LaYNb2O8 (C2), H substituting for O (site 4 of 4), 1 in 16; DFT-PBE; net spin magnetization integrated over the cell: 1 μB; maximum local spin moment: 0.633 μB